Calculations on Cu<sub>2</sub>RhZn<sub>5</sub> (I4/mmm) with r2SCAN yield an interband contribution to ε<sub>2</sub> at 0.5 eV of 58, an interband contribution to ε<sub>2</sub> at 0.75 eV of 56, an interband contribution to ε<sub>2</sub> at 1 eV of 32, an interband contribution to ε<sub>2</sub> at 1.25 eV of 22, an interband contribution to ε<sub>2</sub> at 1.5 eV of 20 and an interband contribution to ε<sub>2</sub> at 2 eV of 10. Calculations on AlGa<sub>5</sub> (Cmmm) with r2SCAN yield an interband contribution to ε<sub>2</sub> at 3 eV of 4.3 and an interband contribution to ε<sub>2</sub> at 5 eV of 0.82. Calculations on RaRh4O8 (R-3m) with r2SCAN yield an interband contribution to ε<sub>2</sub> at 0.5 eV of 3.5, an interband contribution to ε<sub>2</sub> at 0.75 eV of 2.5, an interband contribution to ε<sub>2</sub> at 1 eV of 2.3, an interband contribution to ε<sub>2</sub> at 1.25 eV of 1.9, an interband contribution to ε<sub>2</sub> at 1.5 eV of 1.4 and an interband contribution to ε<sub>2</sub> at 2 eV of 0.37. Calculations on Ce<sub>2</sub>Ir<sub>2</sub>Pb (P4/mbm) with r2SCAN yield an interband contribution to ε<sub>2</sub> at 0.5 eV of 67, an interband contribution to ε<sub>2</sub> at 0.75 eV of 44, an interband contribution to ε<sub>2</sub> at 1 eV of 35, an interband contribution to ε<sub>2</sub> at 1.25 eV of 35, an interband contribution to ε<sub>2</sub> at 1.5 eV of 42 and an interband contribution to ε<sub>2</sub> at 2 eV of 31.